Simulation summary

| crystal | space group | case | method | remark | E<sub>surf</sub> [J/m^2] |
|---|---|---|---|---|---|
| AlMo<sub>3</sub>Si<sub>2</sub>ON<sub>8</sub>H<sub>3</sub> | No. 8 | (111)-oriented surface | r²SCAN+rVV10 | may be polar | 3.1 |
| Li<sub>3</sub>LaAs<sub>2</sub> | No. 166 | (0001)-oriented surface | DFT (r2SCAN) | may be polar | 0.7 |
| NbNi<sub>8</sub> | No. 139 | (411)-oriented surface | DFT (PBEsol) | - | 2.7 |
| CdBeTe<sub>2</sub> | No. 33 | (110)-oriented surface | r²SCAN+rVV10 | - | 0.4 |
| Ga2Hf5N3 | R-3m | (01-18) surface | DFT (r2SCAN) | - | 1.9 |
| AcCo<sub>2</sub>Al<sub>9</sub> | No. 191 | (20-21)-oriented surface, no spin | DFT (r2SCAN) | - | 1.3 |
| cubic HfMo<sub>2</sub>O<sub>8</sub> | No. 198 | (111)-oriented surface | DFT (r2SCAN) | - | 0.6 |
| CsKSr<sub>2</sub>Mg<sub>8</sub>Al<sub>6</sub>Si<sub>2</sub>N<sub>16</sub> | No. 10 | (102)-oriented surface, another cut | DFT (r2SCAN) | may be polar | 1.5 |
| Pt8GeB3 | P-3m1 | (10-10) surface | DFT (r2SCAN) | - | 0.9 |
| CsRb<sub>2</sub>Cu<sub>3</sub>(AsO<sub>4</sub>)<sub>2</sub> | No. 166 | (01-12)-oriented surface | DFT (r2SCAN) | - | 0.3 |
| Tl<sub>2</sub>TiO<sub>3</sub> | No. 62 | (001)-oriented surface | DFT (r2SCAN) | perhaps lowered by a distortion | 0.3 |
| Zr4C2PCl2 | P63/mmc | (0001) surface | DFT (PBEsol) | - | 0.0 |